First-principles data

## (11-20) trigonal Li3TbBi2 surface (space group No. 164), 9.2 Å film
GGA-PBEsol results
average DOS within approximately ±0.2 eV of the Fermi level: 1.247 states/eV per atom
electron spin polarization in an energy window around EF: -89.48 %
max. atomic spin moment ms: 5.813 μ_B

## tetragonal Sr3Cd4La (space group No. 123)
OFR2 results
average DOS within approximately ±0.4 eV of the Fermi level: 0.820 states/eV per atom

## monoclinic Cu3AgZn2Zr2Se8 (space group No. 5)
GGA-PBEsol results
density: 5.636 g/cm3
⟨dNN⟩: 2.427 Å
length of lattice vector a: 8.182 Å
lattice parameter b: 11.09 Å
lattice constant c: 8.085 Å
conventional-cell β: 92.88 degrees

## HfWO4 (space group I41md), (110) surface, 4.8 Å film
GGA-PBEsol results
workfunction: 4.37 eV